Computed values

When hexagonal LiBrO₄·3H₂O in P6₃mc is calculated with r²SCAN+rVV10 and r²SCAN, the frequency of the strongest IR mode is 3676 cm⁻¹, the band strength A of the most intense IR absorption is 3499 km/mol, the ΣI_IR is 8627 km/mol and the highest polar longitudinal optical phonon frequency is 3714 cm⁻¹.
When triclinic C₂H₇GdO₈S in P-1 is calculated with r²SCAN+rVV10 and HSE06, the frequency of the strongest IR mode is 3418 cm⁻¹, the band strength A of the most intense IR absorption is 1934 km/mol, the ΣI_IR is 13702 km/mol and the highest polar longitudinal optical phonon frequency is 3601 cm⁻¹.
We ran DFT-r2SCAN on monoclinic barium calcium fluoroborate in Cm and found that its frequency of the strongest IR mode is 1222 cm⁻¹, its band strength A of the most intense IR absorption is 1066 km/mol, its ΣI_IR is 4320 km/mol and its highest polar longitudinal optical phonon frequency is 1324 cm⁻¹.
We ran r²SCAN+rVV10 and r²SCAN on tetragonal MgAl₂Te₄ in I-4 and found that its frequency of the strongest IR mode is 290 cm⁻¹, its band strength A of the most intense IR absorption is 562 km/mol, its ΣI_IR is 2046 km/mol and its highest polar longitudinal optical phonon frequency is 345 cm⁻¹.
When La2Cu(SeO3)4 in P21/c is calculated with r²SCAN and HSE06, the frequency of the strongest IR mode is 653 cm⁻¹, the band strength A of the most intense IR absorption is 1618 km/mol, the ΣI_IR is 11044 km/mol and the highest polar longitudinal optical phonon frequency is 849 cm⁻¹.
We ran DFT-r2SCAN on paralstonite barium calcium carbonate and found that its frequency of the strongest IR mode is 1445 cm⁻¹, its band strength A of the most intense IR absorption is 4206 km/mol, its ΣI_IR is 6324 km/mol and its highest polar longitudinal optical phonon frequency is 1557 cm⁻¹.
When monoclinic lanthanum yttrium sulfide in P2₁/m is calculated with DFT-r2SCAN, the frequency of the strongest IR mode is 205 cm⁻¹, the band strength A of the most intense IR absorption is 273 km/mol, the ΣI_IR is 2837 km/mol and the highest polar longitudinal optical phonon frequency is 349 cm⁻¹.
When trigonal CaMg₂BiP in P3m1 is calculated with r²SCAN+rVV10 and r²SCAN, the frequency of the strongest IR mode is 251 cm⁻¹, the band strength A of the most intense IR absorption is 1049 km/mol, the ΣI_IR is 2276 km/mol and the highest polar longitudinal optical phonon frequency is 333 cm⁻¹.
We ran DFT-r2SCAN on rhombohedral Sr₃Lu₄O₉ in R3 and found that its frequency of the strongest IR mode is 326 cm⁻¹, its band strength A of the most intense IR absorption is 2975 km/mol, its ΣI_IR is 11651 km/mol and its highest polar longitudinal optical phonon frequency is 676 cm⁻¹.
When monoclinic La(SO₄)Cl in P2₁/c is calculated with DFT-r2SCAN, the frequency of the strongest IR mode is 1141 cm⁻¹, the band strength A of the most intense IR absorption is 1025 km/mol, the ΣI_IR is 5036 km/mol and the highest polar longitudinal optical phonon frequency is 1273 cm⁻¹.
When trirutile LiFe₂F₆ in P4₂nm is calculated with r²SCAN+U and HSE06, the frequency of the strongest IR mode is 444 cm⁻¹, the band strength A of the most intense IR absorption is 556 km/mol, the ΣI_IR is 2887 km/mol and the highest polar longitudinal optical phonon frequency is 598 cm⁻¹.
We ran DFT-r2SCAN on n = 3 Ruddlesden-Popper Ca₄Ti₃O₁₀ and found that its frequency of the strongest IR mode is 116 cm⁻¹, its band strength A of the most intense IR absorption is 2847 km/mol, its ΣI_IR is 28640 km/mol and its highest polar longitudinal optical phonon frequency is 801 cm⁻¹.
When α-zinc dichloride is calculated with r²SCAN+rVV10 and r²SCAN, the frequency of the strongest IR mode is 267 cm⁻¹, the band strength A of the most intense IR absorption is 180 km/mol, the ΣI_IR is 374 km/mol and the highest polar longitudinal optical phonon frequency is 327 cm⁻¹.
We ran DFT-r2SCAN on orthorhombic BaGa₂B₂O₇ in Cmcm and found that its frequency of the strongest IR mode is 1332 cm⁻¹, its band strength A of the most intense IR absorption is 2589 km/mol, its ΣI_IR is 8837 km/mol and its highest polar longitudinal optical phonon frequency is 1442 cm⁻¹.
We ran DFT-r2SCAN on LuYO2(O2) in Cm and found that its frequency of the strongest IR mode is 307 cm⁻¹, its band strength A of the most intense IR absorption is 918 km/mol, its ΣI_IR is 3320 km/mol and its highest polar longitudinal optical phonon frequency is 909 cm⁻¹.
When monoclinic PrCuS₂ in P2₁/c is calculated with DFT-r2SCAN, the frequency of the strongest IR mode is 188 cm⁻¹, the band strength A of the most intense IR absorption is 368 km/mol, the ΣI_IR is 1612 km/mol and the highest polar longitudinal optical phonon frequency is 316 cm⁻¹.